Calculated properties

With DFT-PBE, we obtain for cubic CoTa3 (space group Fm-3m) a magnetic moment of 0.11 μB per atom.
Calculations on rhombohedral CdLiKS2 (space group R3m) with r2SCAN+rVV10 yield a magnetic moment of 0.00 μB per atom.
Calculations on cubic AlLaF6 (space group Fm-3m) with DFT-r2SCAN yield a magnetic moment of 0.00 μB per atom.
With DFT-PBE, we obtain for orthorhombic InFeCo2Se4 (space group I212121) a magnetic moment of 0.00 μB per atom.
With r2SCAN+U, we obtain for tetragonal ReCrO5 (space group P4/n) a magnetic moment of 0.00 μB per atom.
Calculations on tetragonal Ti4H5 (space group I41/amd) with DFT-r2SCAN yield a magnetic moment of 0.00 μB per atom.
With DFT-r2SCAN, we obtain for monoclinic FeMnSm2O6 (space group P21/c) (remark: 4f moments left out) a magnetic moment of 0.00 μB per atom.
Calculations on BaSrZr2O3N2 (space group P4/nmm) with DFT-r2SCAN yield a magnetic moment of 0.00 μB per atom.
With r2SCAN+U, we obtain for orthorhombic MoGdBaO4 (space group Cmcm) a magnetic moment of 0.00 μB per atom.
Calculations on monoclinic W2LuLiO8 (space group P2/c) with DFT-HSE06 yield a magnetic moment of 0.00 μB per atom.
With r2SCAN+U, we obtain for Cs2FeO3 (space group Cmcm) (remark: the magnetic order is undecided) a magnetic moment of 0.67 μB per atom.
Calculations on rhombohedral Er4Ba3O9 (space group R32) with DFT-r2SCAN (remark: 4f moments left out) yield a magnetic moment of 0.00 μB per atom.